DFT results

Task: estimate the harmonic transition-state theory on r2SCAN+rVV10//rev-vdW-DF2 result for the reaction SiCl3OC(CH3)(CHC(CH3)(O))* → SiCl2OC(CH3)(CHC(CH3)(O))* + Cl* on Ni/Si-terminated NiSi(010) (axes b < a < c) (remark: the same calculation in rev-vdW-DF2 missed its lab check on barriers; a lower, chelated state may have been missed).
Answer: log10(k$_f$/s⁻¹) at 200 °C 4.6, log10(k$_f$/s⁻¹) at 300 °C 6.0 and log10(k$_f$/s⁻¹) at 400 °C 7.1

Task: estimate the harmonic transition-state theory on optB88-vdW//rev-vdW-DF2 result for the surface step NH$_3$* + I* → NH$_2$* + HI* on the Al/Cu-terminated (101) surface of θ-CuAl$_2$ (remark: the same calculation in rev-vdW-DF2 missed its lab check on barriers; only an estimate, as no saddle converged).
Answer: log10 of the forward rate constant in site⁻¹ s⁻¹ at 200 °C and unit coverages -2.4, log10 of the forward rate constant in site⁻¹ s⁻¹ at 300 °C and unit coverages 0.2, log10 of the forward rate constant in site⁻¹ s⁻¹ at 400 °C and unit coverages 2.1 and log10 of the site-normalized backward rate constant in s⁻¹ at unit coverages, 300 °C 10.1

Q: What does harmonic transition-state theory on rev-vdW-DF2 give for the reaction SiH3Cl* → SiH3* + Cl* on Ru/Si-terminated CsCl-type RuSi(110) precovered with 13.4 O per nm² (0.97 nm² cell) (remark: this method missed its lab check on clean surfaces' barriers; the surface itself rearranges; the layer rearranges into a lower form than its reference; it may split as it lands; the layer has a lower arrangement that the search missed; the barrier may be too high, as the path starts above the reactants' lowest state; counts from the reactant's rearranged layer; the top may be too high, as its layer is in a higher form than the reactant's; may include a further rebuilding of the surface)?
A: The log10(k$_f$/s⁻¹) at 200 °C is -15.7, the log10(k$_f$/s⁻¹) at 300 °C is -11.0 and the log10(k$_f$/s⁻¹) at 400 °C is -7.7.

Task: estimate the harmonic transition-state theory on r2SCAN+rVV10//rev-vdW-DF2 result for Rh(CH$_2$CHCH$_2$)(CO)$_2$* dissociation into Rh(CH$_2$CHCH$_2$)(CO)* and CO* on Rh(211) with 7.5 preadsorbed NH per nm² (periodic surface cell of 1.07 square nanometres) (remark: the same calculation in rev-vdW-DF2 missed its lab check on clean surfaces' barriers; the layer rearranges into a higher form than its reference, and a lower one may exist; an earlier saddle may be higher; the slab's lower magnetic state isn't used; may be too fast, as any rise to the separated fragments isn't counted).
Answer: log10(k$_f$/s⁻¹) at 200 °C 12.2, log10(k$_f$/s⁻¹) at 300 °C 12.3, log10(k$_f$/s⁻¹) at 400 °C 12.3 and log10 γ (reaction probability per gas-phase collision with the surface, no blocking by the layer, 300 °C) 0.0

Q: What does harmonic transition-state theory on r2SCAN+rVV10//rev-vdW-DF2 give for the reaction Ir(C2H4)2(acac)* → Ir(CH3C(O)CC(CH3)O)(C2H4)2* + H* on Ir(211) precovered with 5.5 H per nm² (1.82 nm² cell, acac: acetylacetonate) (remark: the same calculation in rev-vdW-DF2 missed its lab check on clean surfaces' barriers; may be too fast, as any rise to the separated fragments isn't counted)?
A: The log10(k$_f$/s⁻¹) at 200 °C is 3.8, the log10(k$_f$/s⁻¹) at 300 °C is 5.5, the log10(k$_f$/s⁻¹) at 400 °C is 6.8 and the log10 γ (reaction probability per gas-phase collision with the surface, no blocking by the layer, 300 °C) is 0.0.

Q: What does harmonic transition-state theory on optB88-vdW//rev-vdW-DF2 give for the reaction Hf(cyclo[CCHCHCHCH])Cl3* → HfCl3* + cyclo[CCHCHCHCH]* on Si-terminated HfSi(210) (axes b < c < a) (remark: the same calculation in rev-vdW-DF2 missed its lab check on barriers; an adsorbate's ring lies on the surface, and has nearly left its metal; the saddle has no imaginary mode on a rigid slab)?
A: The log10(k$_f$/s⁻¹) at 200 °C is 9.7, the log10(k$_f$/s⁻¹) at 300 °C is 10.3 and the log10(k$_f$/s⁻¹) at 400 °C is 10.6.

Q: What does harmonic transition-state theory on optB88-vdW//rev-vdW-DF2 give for *CH$_3$OH → *CH$_3$O + *H on Ni$_2$Al$_3$(10$\bar{1}$1) (Al-terminated) (remark: the same calculation in rev-vdW-DF2 missed its lab check on barriers)?
A: The log10(k$_f$/s⁻¹) at 200 °C is 12.0, the log10(k$_f$/s⁻¹) at 300 °C is 12.1, the log10(k$_f$/s⁻¹) at 400 °C is 12.2, the log10 of the site-normalized backward rate constant in s⁻¹ at unit coverages, 300 °C is -2.5 and the log10 of the fraction of gas-phase collisions with the surface that lead to reaction at 300 °C is 0.0.

Task: estimate the harmonic transition-state theory on optB88-vdW//rev-vdW-DF2 result for the reaction HCl* + O* → OH* + Cl* on Mo/N-terminated β-Mo2N(001) (remark: the same calculation in rev-vdW-DF2 missed its lab check on barriers; no saddle, as the path falls straight to the products).
Answer: log10 of the forward rate constant in site⁻¹ s⁻¹ at 200 °C and unit coverages 11.3, log10 of the forward rate constant in site⁻¹ s⁻¹ at 300 °C and unit coverages 11.3, log10 of the forward rate constant in site⁻¹ s⁻¹ at 400 °C and unit coverages 11.3 and log10 of the site-normalized backward rate constant in s⁻¹ at unit coverages, 300 °C -0.8

Q: What does harmonic transition-state theory on rev-vdW-DF2 give for the reaction CH$_3$CH(CH$_3$)OH* → CH$_3$CH(CH$_3$)O* + H* on Mo(110) with 1.1 toluene per nm² preadsorbed (periodic surface cell of 1.75 square nanometres) (remark: this method missed its lab check on clean surfaces' barriers; may be too fast, as any rise to the separated fragments isn't counted)?
A: The log10(k$_f$/s⁻¹) at 200 °C is 11.9, the log10(k$_f$/s⁻¹) at 300 °C is 12.1 and the log10(k$_f$/s⁻¹) at 400 °C is 12.2.

Q: What does harmonic transition-state theory on RPBE//rev-vdW-DF2 give for the reaction Ru(CO)5* → Ru(CO)4* + CO* on Al-terminated RuAl(100) precovered with 14.9 Al per nm² (1.61 nm² cell) (remark: an adsorbed state may be short-lived; the surface itself rearranges; the layer is metastable; may be too fast, as any rise to the separated fragments isn't counted; further bonds break past the saddle)?
A: The log10(k$_f$/s⁻¹) at 200 °C is 11.6, the log10(k$_f$/s⁻¹) at 300 °C is 11.8 and the log10(k$_f$/s⁻¹) at 400 °C is 11.9.

Task: estimate the harmonic transition-state theory on r2SCAN+rVV10//rev-vdW-DF2 result for the reaction Si2Cl6* → SiCl2SiCl3* + Cl* on Si-terminated CoSi2(111) precovered with 0.7 iPr-dad per nm² (1.49 nm² cell, iPr-dad: 1,4-diisopropyl-1,4-diazabutadiene) (remark: the same calculation in rev-vdW-DF2 missed its lab check on clean surfaces' barriers; may be too fast, as any rise to the separated fragments isn't counted).
Answer: log10(k$_f$/s⁻¹) at 200 °C 1.2, log10(k$_f$/s⁻¹) at 300 °C 3.1, log10(k$_f$/s⁻¹) at 400 °C 4.4 and log10 γ (reaction probability per gas-phase collision with the surface, no blocking by the layer, 300 °C) -8.1

Q: What does harmonic transition-state theory on r2SCAN+rVV10//rev-vdW-DF2 give for the reaction Si3H8* → SiH3SiH2* + SiH3* on Si-terminated tetragonal MoSi2(112) precovered with 14.5 F per nm² (1.24 nm² cell) (remark: the same calculation in rev-vdW-DF2 missed its lab check on clean surfaces' barriers; the surface itself rearranges; the layer rearranges into a lower form than its reference; the layer has a lower arrangement that the search missed; counts from the reactant's rearranged layer; may include a further rebuilding of the surface; no saddle, and the path may rise further)?
A: The log10(k$_f$/s⁻¹) at 200 °C is -15.0, the log10(k$_f$/s⁻¹) at 300 °C is -9.9 and the log10(k$_f$/s⁻¹) at 400 °C is -6.2.